With HISS, we obtain for Sn on Ga's site near the interface of amorphous HfO2 on amorphous InGa3Zn2O8 (6.3 Å into the amorphous InGa3Zn2O8 from interface 1, at a site bonded to 5 O) (remark: one site in one model; shallow levels aren't counted) a most stable charge state over the full EF range of the a-InGa₃Zn₂O₈ bandgap of 1 e.
With PBEsol on HSE06 geometries, we obtain for Y on Al's site next to interstitial H in wurtzite AlN (P63mc) (charge 0, spin 1/2, about Cs symmetry, nucleus: N with 4 Al at 1.89 to 1.93 Å and 1 H at 2.04 Å, 2.04 Å from the atom with the most spin, mean of 2 alike) (remark: this charge is never the stable one) a ¹⁴N isotropic hyperfine coupling constant of 13.6 MHz, an axial part b of the ¹⁴N hyperfine interaction (A∥ = a_iso + 2b) of 4.42 MHz, an e²Qq/h (¹⁴N) of 0.30 MHz and a ∫(ρ↑ − ρ↓) dV over the atom's Voronoi cell of 0.085 electrons.
Calculations on the 8-formula-unit BaTiO₃ perovskite supercell with 3 Nd substituted for Ba and 3 Al for Ti (one quasi-random cell, stress-free, space group P1, pseudocubic axes a ≤ b ≤ c) with PBEsol on r2SCAN+rVV10 geometries (remark: not checked against measurements) yield a mean Z*aa(Ti) of 6.08 e, an average Born effective charge of Ti along the b axis of 6.72 e, a mean Born effective charge Z*cc of Ti of 6.63 e, a mean Z*aa(Al) of 3.97 e, an average Born effective charge of Al along the b axis of 3.32 e and a mean Born effective charge Z*cc of Al of 3.32 e.
Calculations on a freestanding 0.93-nm-diameter nanowire oriented along the [001] direction of ZrSi₂ (Cmcm) (15 atoms per repeat, as Zr5Si10) with PBEsol on rescaled r2SCAN geometries (remark: this method missed its lab check on elements' work functions; partly reconstructed from the ideal cut) yield a work function of 4.03 eV.
Calculations on the surface reaction RhCl(PF₃)₂(ads) + Al(ads) → Rh(PF₃)₂(ads) + AlCl(ads) on Rh(111) bearing 11.4 preadsorbed Al per nm² (1.57 nm² cell) with rev-vdW-DF2 (remark: this method missed its lab check on clean surfaces' barriers; the surface itself rearranges; the layer rearranges into a lower form than its reference; an adsorbed state may be short-lived; it may split as it lands; the layer has a lower arrangement that the search missed; the layer rearranges into a higher form than its reference, and a lower one may exist; the search may have missed a lower arrangement of the layer; no saddle, as the path falls straight to the products) yield an E_max(proposed path) − ΣE(separately adsorbed reactants) of 0.17 eV.
With HISS, we obtain for C on Si's site with added H near the interface of nitrided SiO2 on 4H-SiC(11-20) (6.8 Å into the 4H-SiC from interface 1) (remark: one site in one model; the passivant doesn't stay bonded at the defect; not checked against measurements) an energy released on binding a free H atom, with the defect in charge state 0 both before and after of 1.58 eV, a hydrogen binding energy referenced to the isolated atom (εF = E_VBM of 4H-SiC, positive if favorable) of 3.27 eV and an Eb vs. free H atom (EF = Ev + Eg/2 in 4H-SiC, > 0 if bound) of 1.58 eV.
With DFT-r2SCAN, we obtain for a pair made of P incorporated on the N sublattice and Ca incorporated on the Ga sublattice in α-GaN (net spin 1 μB at charge +2 and 0 μB at charge +1, in a metastable form at charge +1) (remark: it has rearranged away from the named sites; one charge is never the lowest (negative U)) a configuration-coordinate difference ΔQ between the q = +2 and q = +1 equilibrium geometries of 2.54 amu^½ Å and a max. atomic displacement, +2/+1 of 0.17 Å.
Calculations on WOF* dissociation to WF* + O* over O-precovered (9.6 nm⁻²), Si-terminated tetragonal WSi₂(112) (1.24 nm² cell) with RPBE//rev-vdW-DF2 (remark: the surface itself rearranges; the layer rearranges into a higher form than its reference, and a lower one may exist; the layer has a lower arrangement that the search missed; the barrier may be too high, as the path starts above the reactants' lowest state; the saddle has no imaginary mode on a rigid slab; the search may have missed a lower arrangement of the layer; may include a further rebuilding of the surface; the barrier may be too low, as DFT didn't follow the whole path) yield an activation energy from the adsorbed reactant of 2.02 eV.
Calculations on the reaction HCOOH* → CHOH* + O* on Mo(321) precovered with 2.7 CH2CHCH2 per nm² (1.11 nm² cell) with r2SCAN+rVV10//rev-vdW-DF2 (remark: not checked against measurements) yield a surface reaction energy ΔE, each adsorbate in its own cell of -0.98 eV.
Calculations on a Zn atom (neighbours O at 1.95, 1.98 and 2.03 Å; H at 1.63 Å; nearest metal Zn at 3.07 Å; 1.63 Å from the defect) at an O vacancy holding one H (charge -1; as H on metal; the missing O was bonded to 1 Ga and 3 Zn; nearest metals Zn at 1.8 Å, Zn at 1.9 Å, Ga at 2.3 Å, Zn at 2.4 Å and Zn at 3.3 Å) in Ga-Zn-O in the amorphous phase (Ga:Zn at. ratio 1:2) with HSE06 ΔSCF on r2SCAN geometries (remark: not checked against measurements; a learned potential made the glass; metals trap two of the electrons, and in HSE06 such forms are almost never as stable as charge +1; includes a lasting rearrangement of the glass; without the cell's charged background, about 0.2 eV higher per unit of positive charge) yield a ΔEB(Zn 2p) with respect to the pristine-film Zn average of -0.16 eV.
With RPBE on rescaled r2SCAN geometries, we obtain for a freestanding 0.47-nm-diameter nanowire oriented along the [100] direction of Os₂Al₃ (I4/mmm) (4 atoms per repeat, as Al2Os2, 300 K, current along the wire) (remark: not checked against measurements; the relaxation wasn't fully converged) a ballistic quantum conductance at ΔEF = -0.2 eV of 2.98 G₀, a ballistic quantum conductance at ΔEF = -0.1 eV of 2.94 G₀, a ballistic quantum conductance at ΔEF = +0.1 eV of 3.40 G₀ and a ballistic quantum conductance at ΔEF = +0.2 eV of 3.75 G₀.
With ωB97M-V/SMD//B3LYP-D4, we obtain for the wet chemical oxidation of the Si-Ge bond in SiGe (cluster model SiH₃-GeH₃) by aqueous H₂SO₅ (3 further explicit waters, etchant at 1 mol/L, its parts already together, one-step oxidation) (remark: this method missed its lab check) a ΔE_elec of the reactant complex vs. separated reactants of -18.2 kJ/mol, an electronic energy of the transition state relative to the separated reactants (Si-O forms, Ge-O forms, Si-Ge breaks, O-O breaks and 2 H transfers) of 90.0 kJ/mol and a ΔEel(separated reactants → product complex) of -474.2 kJ/mol.
Calculations on a pair made of vanadium incorporated on the Si sublattice and Sc incorporated on the Si sublattice in 4H-SiC (P6₃mc) (4H polytype, charge -1, spin 1/2, on the quasi-cubic site of Si and the quasi-cubic site of Si, about C1 symmetry, nucleus: Si with 4 C at 1.83 to 1.91 Å, 3.09 Å from the atom with the most spin) with PBEsol on HSE06 geometries yield a ∫(ρ↑ − ρ↓) dV over the atom's Voronoi cell of 0.009 electrons.
With HSE06+D3(BJ)//r2SCAN+rVV10, we obtain for Fe_4 cluster supported on a MoTe₂ monolayer (lowest form found, unreacted with the surface) (remark: the same calculation in r2SCAN+rVV10 missed its lab check; an atom lies within the surface; includes the cost of raising sunken adatoms to the surface; rests on an intact structure that is metastable against reacting with the surface; the program warned about an electronic state; the flat form isn't level) a binding energy per atom relative to isolated adatoms (positive = bound) of -0.83 eV.
Calculations on a single Ni adatom on Si(100)-(2×1), with one OH and one H on each dimer, and every OH on the same side of the row with transition-state theory on r2SCAN+rVV10 (remark: this method missed its lab check on barriers; the search for paths was incomplete; it lies within the top layers, so is no ordinary adatom; the saddle lies beneath the surface) yield a k_hop per path along the easiest direction (T = 25 °C) of 0.31 s⁻¹, a k_hop per path along the easiest direction (T = 100 °C) of 140 s⁻¹, a k_hop per path along the easiest direction (T = 250 °C) of 140000 s⁻¹ and a k_hop per path along the easiest direction (T = 400 °C) of 6.4e+06 s⁻¹.
Calculations on the reaction Sn-O-H* + AlMe3 → Sn-O-AlMe2* + CH4 (next cycle's ligand exchange; following O-H* + SnCl4 → O-SnCl3* + HCl and then O-SnCl3* + H2O → O-SnCl2(OH)* + HCl and then O-SnCl2(OH)* + H2O → O-SnCl(OH)2* + HCl and then O-SnCl(OH)2* + H2O → O-Sn(OH)3* + HCl; the grafted Sn is bonded to one O and one OH of the surface) on OH-terminated α-cristobalite SiO₂(101) with 4.9 OH nm⁻² as single silanols (1.63 nm² cell) with RPBE//r2SCAN+rVV10 (remark: r2SCAN+rVV10 missed its lab check on barriers; the starting surface has a lower form) yield an activation energy Ea measured from the adsorbed state of 0.19 eV, a TS energy relative to isolated reactants of -0.05 eV and an activation barrier for the reverse reaction, starting from the adsorbed products of 1.63 eV.
Calculations on an extra H atom in amorphous Ti42C17N41 (in one cell, at the highest saddle of the easiest endless path, with nearby atoms C 1.43, C 1.52, Ti 1.87, Ti 1.95 Å away) with DFT-r2SCAN (remark: a learned potential made the glass) yield an ωim of H in the fixed host, lowest of three modes of 1298 cm^-1, a frozen-host H vibrational frequency ν2 (second of three in ascending order) of 1044 cm^-1 and an ω_max of the three H vibrational modes in the frozen-host approximation of 1812 cm^-1.
With r2SCAN+rVV10, we obtain for polar orthorhombic (Pca21) ZrO₂ with La on 6.25% of the cation sites and compensating vacancies on 1.56% of the O sites ((111) film at 0% biaxial strain, one quasi-random Zr30La2O63 cell, uniform polarization reversal through the tetragonal structure) (remark: not checked against measurements) a polarization reversal barrier of 48.9 meV per formula unit, an end-point energy difference of the switching path (final minus initial) at fixed dopant arrangement of 40.9 meV per formula unit, a Ps = ΔP/2 along the c axis of 45.8 μC/cm² and a projection of the spontaneous electric polarisation onto the film normal of 26.6 μC/cm².
Calculations on a top Pd atom (originally bonded to 4 Cl) carrying 2 CF3COO (the surface has 2 Cl fewer) on (110) face of alpha-PdCl₂ (1.55 nm² cell) with r2SCAN+rVV10 yield a Bader partial charge on the palladium atom of 0.86 e, a total Bader charge on the ligands of -1.12 e, a Δz(Pd), outward positive of 0.93 Å, a shortest bond distance from the Pd atom to the surface of 2.29 Å and a number of surface atoms still bonded to the Pd atom of 2.
With r2SCAN-D4/SMD//B3LYP-D4, we obtain for the aqueous cleavage of the Ge-Ge bond of GeH2(OH)-GeH3 (a cluster model of germanium) by water (helped by NH3) (3 further explicit waters, etchant at 1 mol/L, associative path) (remark: this method missed its lab check; the change with temperature is unreliable; ωB97M-V's barriers for Ge and SiGe are far above those from measured etch rates) a log₁₀(k_TST/s⁻¹) per bond (80 °C, [etchant] = 1 M) of -3.3.
With PBEsol with a finer k-mesh on r2SCAN+rVV10 geometries, we obtain for an orthorhombic (Pca2_1) Hf₀.₅Zr₀.₅O₂(001) ferroelectric capacitor with Ti-terminated TiN(111) electrodes at zero bias (8 cation planes thick, ordered alloy, rock-salt TiN strained to fit the film, abrupt single-domain model, polarization counted from cubic fluorite, with 1 O added for each outermost cation at its top interface, at the bottom electrode) (remark: the same calculation in r2SCAN+rVV10 missed its lab check; a band edge is near the Fermi level in r2SCAN+rVV10, so carriers may spill into the film; electrons in the film probably pin an interface's barrier; includes any change in the interface's bonding) a Φn(P away from electrode) − Φn(P toward electrode) of 0.44 eV.
Calculations on the gas-phase ligand exchange Rh(EtCp)(CO)2 + AlCl3 → RhCl(CO)2 + Al(EtCp)Cl2 with PW6B95-D3(BJ)//ωB97X-D3(BJ) (remark: not checked against measurements) yield a H(TS) − ΣH(isolated starting reactants) at 298 K for step 1 of 2 on the singlet path of 8.0 kJ/mol.
With DFT-r2SCAN, we obtain for interstitial H at the metastable form of the coincidence interface of C54 TiSi2(001) with N-terminated wurtzite AlN(000-1) (one solute atom per 0.79 nm², matched at 4:9 surface cells, rotated by 0.1°, AlN strained by 2.5% and 1.9%, with a the shortest axis and c the longest) (remark: this method missed its lab check; an idealized interface, with no sites tried inside the AlN; the clean interface may be only metastable; the conductor would break within itself first; the fracture surfaces are metastable) a free-surface minus interface segregation energy per solute atom (Rice-Wang, negative = embrittling), with the solute on the TiSi₂ fracture surface of -0.23 eV and a solute effect on work of separation, ΔW_sep per unit area, solute on the TiSi₂ cleavage surface of -0.05 J m⁻².
With r2SCAN on HSE06 geometries, we obtain for a pair made of interstitial F and Ba incorporated on the Hf sublattice in monoclinic HfO₂ (P2₁/c) (charge 0, spin 1/2, about C1 symmetry, nucleus: O with 1 O at 1.45 Å, 2 Hf at 2.09 to 2.77 Å and 1 Ba at 2.70 Å, part of the defect, 4.78 Å from the atom with the most spin) (remark: a lower, rearranged state exists) a quadrupolar coupling constant χ of oxygen-17 of -19.9 MHz and a ∫(ρ↑ − ρ↓) dV over the atom's Voronoi cell of 0.009 electrons.